Computed values

Crystal  Space group  System  Functional  Remark  Result  lab value
TiTaSi4  F222  -  PBE  -  a-axis length 4.819 Å; cell length b 8.335 Å; length of lattice vector c 8.645 Å; density ρ 6.526 g cm⁻³; avg. NN distance r$_{NN}$ 2.553 Å; shortest nearest-neighbor distance 2.533 Å  -
Ta2NbVO10  Pm  -  r2SCAN  -  m$_{h}$* (harmonic average over directions) 1.815 m₀  -
rhombohedral Ti$_{2}$CN  #166  -  PBE  -  formation energy per atom -1.36 eV atom⁻¹  -
orthorhombic Ga$_{4}$P$_{3}$As  #38  -  PBEsol  -  average volume per atom 20.7 Å³/atom  -
alpha-iron  -  (110)-oriented surface, film 17.7 angstroms in thickness  PBE  doubtful: it includes the strain energy of another functional's geometry  γ$_{surf}$ 2.45 J/m2  Fe (δ, Im-3m): mean surface energy = 2.08 J/m² (at the melting point)
TaMoS4  P-6m2  Fe substituting for Ta, 1 in 4  PBE+D3(BJ)  doubtful  DOS within ~0.4 eV of E$_{F}$ 0.150 states/eV per atom  -
trigonal In$_{6}$PAs$_{3}$Sb$_{2}$  #156  neutral In vacancy (VIn) (site 5 of 6), cell size N$_{atoms}$ = 36  r2SCAN+rVV10  doubtful: the moment doesn't fit the electron count, so bands are partly filled on this k-mesh  theoretical HOMO-LUMO gap 0.000 eV  -
tetragonal red lead  #135  neutral O vacancy (VO) (site 1 of 2), supercell of 28 atoms, under oxygen-rich conditions  MACE-MPA-0 (machine-learned potential)  -  defect formation energy 2.05 eV  -
tetragonal InGa$_{4}$As$_{5}$  #82  -  PET-OMat-S+D3(BJ) (machine-learned potential)  -  formation energy per atom -0.26 eV atom⁻¹  -
wolframite InTaO4  P2/c  (010) surface, 11.6 Å film  optB86b-vdW  -  theoretical smallest valence-to-conduction band gap at the same k-point 3.185 eV  -
orthorhombic LiAgPdH$_{2}$  #63  -  PET-MAD-S 1.6 (machine-learned potential)  -  average volume per atom 10.8 Å³/atom  -
rhombohedral LiCrSSe  #160  neutral S-on-Se antisite defect (SSe), cell size N$_{atoms}$ = 28  RPBE  -  theoretical largest E$_{g}$ near the Fermi energy 1.024 eV; theoretical HOMO-LUMO gap 1.024 eV  -
orthorhombic Ta$_{3}$NbS$_{8}$  #25  neutral interstitial N atom ($\mathrm{N_{i}}$), relative to the pure elements, supercell of 24 atoms  PBE+D3(BJ)  -  defect formation energy 1.22 eV  -
TiSn4S10  -  Cl substituting for S (site 1 of 5) in a sheet, 5% Cl  r2SCAN  -  theoretical largest E$_{g}$ near the Fermi energy 1.050 eV; theoretical HOMO-LUMO gap 0.000 eV  -
Ti2Cu  I4/mmm  Hf substituting for Ti, 1 in 18  PET-OMAD-S (machine-learned potential)  -  ΔE$_{sub}$ 0.09 eV  -
orthorhombic PdNiGeSi  #26  (010)-oriented surface, film 11.8 angstroms in thickness  LDA  -  vacuum work function 4.63 eV  -
HfTi3N4  Cmmm  Zr substituting for Ti (site 1 of 2), 1 in 12  PBEsol  -  ΔE$_{sub}$ 0.16 eV  -
hexagonal InAlO$_{3}$  #194  substitutional P on the O site (PO) (4-fold site), substitution level 1/18  PBEsol  -  total spin magnetic moment of the cell 1 Bohr magnetons; max. atomic spin moment m$_{s}$ 0.260 Bohr magnetons  -
orthorhombic Al$_{5}$PAs$_{4}$  #44  (100)-oriented surface, film 6.0 angstroms in thickness  LDA  doubtful: it includes the strain energy of another functional's geometry  γ$_{surf}$ 0.99 J/m2  -
tetragonal germanium diselenide  #122  (110)-oriented surface, film 8.6 angstroms in thickness  HSE06@PBE  -  electron affinity χ 4.36 eV  -
rhombohedral Ti$_{3}$HfCN$_{3}$  #160  neutral N vacancy (VN) (site 3 of 3), relative to the pure elements, supercell of 32 atoms  r2SCAN  -  defect formation energy 3.08 eV  -
VSnS4  P2/m  sheet, 1 layer  LDA  -  total magnetic moment per atom 0.11 μ_B/atom  -
monoclinic FeCo$_{2}$Ni$_{5}$  #6  -  vdW-DF-cx  -  total magnetic moment per atom 1.11 μ_B/atom  -
tetragonal Al$_{3}$As$_{2}$Sb  #119  -  PBEsol  -  average volume per atom 24.9 Å³/atom  -